With SevenNet-l3i5+D3(BJ) (machine-learned potential), we obtain for an As_N center in w-boron nitride [P6₃mc] (1 out of 36) a substitution energy of 8.70 eV.

With DFT-PBEsol, we obtain for an Au_Cu center in SrCuGa₂Al [I4̄m2] (1 out of 5) a DOS within ~0.4 eV of EF of 0.367 states/eV per atom.

With optB88-vdW, we obtain for rock-salt scandium(III) nitride [Fm3̄m] a DOS within ~0.4 eV of EF of 0.033 states/eV per atom.

With SG4, we obtain for In₃Al₂P₃Sb₂ [Cm] a volume per atom of 26.6 Å³ per atom.

With r2SCAN+SOC, we obtain for LaSc₅Rh₄ (1 1 0) [P4/mmm] (film 9.1 angstroms in thickness) (remark: doubtful: it includes the strain energy of another functional's geometry) a surface energy per unit area of 1.42 J/m².

Calculations on a neutral Au_Sn center in AuSnBi [F4̄3m] (pure-element reservoirs, 24-atom supercell) with DFT (r2SCAN) (remark: doubtful) yield a formation enthalpy of 0.38 eV.

Calculations on Sc₂HfRu₃ (1 0 1) [P4/mmm] (film 12.1 angstroms in thickness) with WC yield a DOS within ~0.2 eV of EF of 0.722 states/eV per atom.

Calculations on a Mo_Si center in diiron silicide [P3̄m1] (1 out of 12) with DFT-PBEsol yield a substitution energy of 1.68 eV.